Computed values

Crystal; Symmetry; System; Functional; Remark; Formation energy from the elements [eV atom⁻¹]; measured
ZrNbGaC; #156; P3m1-ordered, unlike-pair fraction 33%; SG4; doubtful: it includes the strain energy of another functional's geometry; -0.73; -
TiZr5N5; C2/m; -; MS-B86bl; doubtful: it includes the strain energy of another functional's geometry; -1.51; -
Ba2Pd2TeSeO12; #5; -; MACE-MPA-0 (machine-learned potential); -; -1.42; -
BaSr2MgAs2O; I4mm; -; DFT-PBEsol; -; -1.42; -
HfPd3Si5; #44; -; DFT-HSE06; doubtful: it includes the strain energy of another functional's geometry; -0.34; -
ZnWSe4; #15; -; rev-vdW-DF2; -; -0.19; -
Tl2MnSiTe4; #121; -; DFT-PBEsol; -; -0.14; -
Pt2NiAl3; Ibam; -; SevenNet-l3i5 (machine-learned potential); -; -0.62; -
ScCo2NbO6; R3; -; PBE+U; -; -2.57; -
BaSr2Hg4; Immm; -; AM05; doubtful: it includes the strain energy of another functional's geometry; -0.48; -
Hf4Co2Cu; #166; -; MACE-MPA-0 (machine-learned potential); -; -0.20; -
NbMoN2; #164; -; PET-OMat-S (machine-learned potential); -; -0.71; -
half-Heusler ZrPtPb; -; -; PET-OMAD-S (machine-learned potential); -; -0.77; -
ZrSeTe; #1; -; PET-MAD-S 1.6 (machine-learned potential); doubtful: it includes the strain energy of another functional's geometry; -1.32; -
SrMnNiGe2; #5; -; DFT-HSE06; doubtful: it includes the strain energy of another functional's geometry; -0.42; -
ordered BaAgBiSe1.5S1.5; #6; -; DFT-PBEsol; -; -0.89; -
CoCuAs; #216; -; RPA@PBEsol; doubtful: it includes the strain energy of another functional's geometry; 0.08; -
ordered Mg4Ag3Al0.5Ga0.5; #139; -; PET-OMAD-S (machine-learned potential); -; -0.19; -
Au2GaS3; Cc; -; DFT (LDA); doubtful: it includes the strain energy of another functional's geometry; -0.22; -
BaCrSe3; #221; -; DFT-PBEsol; not the ground state; -0.93; -
Ge2SnC2; Ima2; -; DFT-r2SCAN; -; 0.71; -
Zr2Co2Ag; #71; -; PET-OMat-S (machine-learned potential); -; -0.20; -
Hg4Ag; #87; -; SCAN; doubtful: it includes the strain energy of another functional's geometry; 0.09; -
CaRhAs; P213; -; WC; -; -0.82; -
AgGaSTe; #160; -; r²SCAN+rVV10; doubtful: it includes the strain energy of another functional's geometry; -0.20; -
Ta3Cr2; #139; -; DFT-PBEsol; -; -0.01; -
TiCo2NiSi5; #156; -; DFT-r2SCAN; -; -0.47; -
TiVS3Se; #6; -; DFT (LDA); doubtful: it includes the strain energy of another functional's geometry; -1.13; -
ordered Ta0.5Nb0.5CoSi2; #115; -; RPA@r²SCAN; -; -0.20; -
ScPdSb2; #129; -; DFT-HSE06; -; -0.79; -
Sr4Hf4O11; #38; -; TPSS; doubtful: it includes the strain energy of another functional's geometry; -3.28; -
wolframite-type FeVO4; P2/c; -; BLYP; doubtful: it includes the strain energy of another functional's geometry; -2.10; FeVO4 (P-1): formation enthalpy = -277.72 kcal/mol (298 K)